Simulation summary

Task: estimate the r2SCAN result for BiBO3 in R-3c.
Answer: density 6.81 g/cm³, energy above competing phases 16 meV/atom and cohesive energy 5.34 eV/atom

Q: What does r2SCAN give for Mn2CoNi in Pm-3m?
A: The density is 7.89 g/cm³, the cohesive energy is 4.20 eV/atom and the states at Fermi level is 0.47 per eV per atom.

Task: estimate the r2SCAN result for ZnWMoO7 in P2_1.
Answer: density 6.18 g/cm³ and cohesive energy 5.54 eV/atom

Q: What does r2SCAN+rVV10 give for Cs2Pb2O3 in R-3m?
A: The density is 6.55 g/cm³, the energy above competing phases is 17 meV/atom and the cohesive energy is 3.74 eV/atom.

Q: What does PBE give for half-Heusler ZrNiBi?
A: The density is 9.59 g/cm³, the energy above competing phases is 73 meV/atom, the cohesive energy is 4.82 eV/atom and the states at Fermi level is 0.71 per eV per atom.

When AlAsO4 (trigonal, P3121) is measured, the density is 3.359 g/cm³.
Q: What does PBE give for AlAsO4 in Cmmm?
A: The density is 4.93 g/cm³, the energy above competing phases is 65 meV/atom and the cohesive energy is 5.06 eV/atom.

Experimentally, Li2PdO2 (Immm) has a density of 4.85 g/cm³ (Li2CuO2 type, single crystal, X-ray density, single-crystal X-ray diffraction).
Q: What does r2SCAN give for Li2PdO2 in Immm?
A: The density is 4.91 g/cm³, the energy above competing phases is -37 meV/atom and the cohesive energy is 4.08 eV/atom.

Q: What does r2SCAN give for KMnF4 in R-3?
A: The density is 3.12 g/cm³, the energy above competing phases is 28 meV/atom and the cohesive energy is 4.23 eV/atom.

Task: estimate the r2SCAN+rVV10 result for Tl3WO3F3 in P2_1.
Answer: density 8.43 g/cm³, energy above competing phases -28 meV/atom and cohesive energy 4.76 eV/atom

Task: estimate the PBE result for Sr2NBr in R-3m.
Answer: density 4.47 g/cm³, energy above competing phases -150 meV/atom and cohesive energy 3.76 eV/atom

Q: What does r2SCAN give for LiOsO4 in P-1?
A: The density is 6.72 g/cm³, the energy above competing phases is 63 meV/atom and the cohesive energy is 4.83 eV/atom.

Task: estimate the r2SCAN result for YGa in Cmcm.
Answer: density 5.51 g/cm³, energy above competing phases -34 meV/atom, cohesive energy 4.24 eV/atom and states at Fermi level 0.53 per eV per atom

Q: What does r2SCAN give for Hf5NiSb2 in I4/mcm?
A: The density is 12.24 g/cm³, the energy above competing phases is 54 meV/atom, the cohesive energy is 5.70 eV/atom and the states at Fermi level is 0.79 per eV per atom.

Task: estimate the r2SCAN result for CaNiGe in Pnma (spin polarization neglected).
Answer: density 5.33 g/cm³, cohesive energy 4.08 eV/atom and states at Fermi level 0.63 per eV per atom

Task: estimate the PBE result for YMgAg in P-62m.
Answer: density 5.15 g/cm³, energy above competing phases -43 meV/atom, cohesive energy 3.04 eV/atom and states at Fermi level 0.85 per eV per atom

Q: What does r2SCAN+rVV10 give for Rb2NaCuCl6 in P-3m1?
A: The density is 2.94 g/cm³ and the cohesive energy is 3.10 eV/atom.

Q: What does r2SCAN give for MnV2S4 in C2/m?
A: The density is 3.90 g/cm³, the energy above competing phases is 0 meV/atom and the cohesive energy is 4.69 eV/atom.

Q: What does r2SCAN give for Lu7AlC2 in Fm-3m?
A: The density is 9.47 g/cm³, the energy above competing phases is 174 meV/atom, the cohesive energy is 5.17 eV/atom and the states at Fermi level is 0.56 per eV per atom.

As measured, Na2PdO3 (hexagonal, α-NaFeO2 type, R-3m) has a density of 4.92 g/cm³ (X-ray density, X-ray diffraction).
Task: estimate the PBE result for Na2PdO3 in C2/m.
Answer: density 4.81 g/cm³ and cohesive energy 3.62 eV/atom

Task: estimate the r2SCAN result for Ba2CaF6 in P-62m.
Answer: density 5.07 g/cm³, energy above competing phases 60 meV/atom and cohesive energy 5.41 eV/atom

Task: estimate the PBE result for double perovskite Sr2FeSbO6 in P2_1/c.
Answer: density 5.79 g/cm³, energy above competing phases 12 meV/atom and cohesive energy 5.01 eV/atom

Q: What does PBE give for NbAlB in Cmcm?
A: The density is 5.67 g/cm³, the energy above competing phases is 80 meV/atom, the cohesive energy is 6.10 eV/atom and the states at Fermi level is 0.43 per eV per atom.

Q: What does r2SCAN+rVV10 give for Co2IBr5 in P4_12_12?
A: The density is 4.20 g/cm³, the energy above competing phases is 96 meV/atom and the cohesive energy is 2.73 eV/atom.

Q: What does PBE give for β-pyrochlore KOs2O6?
A: The density is 6.48 g/cm³, the energy above competing phases is 12 meV/atom, the cohesive energy is 5.26 eV/atom and the states at Fermi level is 0.30 per eV per atom.